Computed values

We ran ωB97M-V//ωB97X-D3(BJ) on the reaction GeOBr$_{2}$(g) → GeOBr(g) + Br(g) (remark: not checked against measurements) and found that its bond dissociation energy D_0 is 2.60 eV.
When SiClCH2CHCH2 adsorbed on Si-terminated NiSi2(111) is calculated with rev-vdW-DF2, the adsorbate net charge from Bader charge analysis is -1.00 e, the ΔΦ upon adsorption (1 adsorbate per 1.15 nm²) is -0.18 eV and the ω$_{max}$ of the adsorbate (harmonic) is 2974 cm^-1.
When the transition state of the gas-phase ligand exchange WF6 + Al(CH3)2Cl → WClF5 + Al(CH3)2F (singlet path, step 2 of 2) is calculated with ωB97X-V, the W-F internuclear distance for the bond broken in going from reactants to products is 2.76 Å, the bond order (Mayer) of the W–F bond broken on going from reactants to products is 0.12, the Al-Cl internuclear distance for the bond broken in going from reactants to products is 2.70 Å, the bond order (Mayer) of the Al–Cl bond broken on going from reactants to products is 0.22, the tungsten–chlorine distance for the bond that the reaction forms is 2.35 Å and the W-Cl Mayer bond order (bond formed by the reaction) is 0.93.
When gaseous NiI2⁺ (rearranged, cation of: nickel diiodide) is calculated with ωB97M-V//ωB97X-D3(BJ) (remark: the ion may have a lower form), the ground-state 2S + 1 value is 2.
When boron incorporated on the silicon sublattice (B$_\text{Si}$) in hafnium(IV) silicate (I4$_{1}$/amd, No. 141) (charge +1, spin 1, about C2v symmetry, nucleus: O with 1 Si at 1.63 Å and 2 Hf at 2.07 to 2.39 Å, 2.82 Å from the atom with the most spin, mean of 2 alike) is calculated with r²SCAN on HSE06 geometries (remark: a lower, rearranged state exists; the sign means little, as η is near 1), the ¹⁷O NQCC is 2.62 MHz.
When the (221) twin boundary in MnP-type NiSi is calculated with r2SCAN (remark: not checked against measurements), the work of cohesion of the perfect crystal across the grain-boundary planes is 3.84 J/m^2.
When a carbon–hydrogen defect pair (C$_\text{O}$–H$_\text{i}$) in monoclinic hafnium dioxide (charge +1, at a 3-fold site of O, C1 symmetry, atom: the defect's H, with 1 C and 1 Hf as neighbours) is calculated with r2SCAN, the Einstein frequency along the stiffest axis (all other atoms fixed) is 3034 cm^-1, the second-highest vibrational wavenumber from the single-atom partial Hessian (all other atoms frozen) is 1309 cm^-1 and the lowest vibrational wavenumber from the single-atom partial Hessian (all other atoms frozen) is 693 cm^-1.
We ran r²SCAN+rVV10 on the band of the wag of BH2 bonded to Ge and Si (mixed with the bend of SiH bonded to B and two Si; the higher in wavenumber of 2 such; one mode per cell) at the reacting site after the step BH3(g) → BH2* + H* (at the two atoms of one dimer (bare Si and bare Ge)) on otherwise H-covered Si(001)-2×1 (2.4 nm² cell) (remark: not checked against measurements; this method's intensities are noisy on Si and Ge, and weak ones by twofold or more; the product may have lower forms) and found that its out-of-plane IR intensity per cell is 3.6 km/mol.